First-principles data

Al₂NP (space group Pmc2₁, No. 26) (-4.5% [010] uniaxial strain) was studied in DFT-PBEsol, where its mean atomic volume equals 14.4 A^3/atom.
Within DFT (r2SCAN), ordered Ti₂Ga₀.₅Al₀.₅N (space group P6̄m2, No. 187) is found to have a phonon-limited basal-plane resistivity at room temperature of 19.91 μΩ cm, a c-axis resistivity due to electron-phonon scattering at room temperature of 30.80 μΩ cm, a λ_ep of 0.305 and an electronic mean free path at room temperature of 7.179 nm.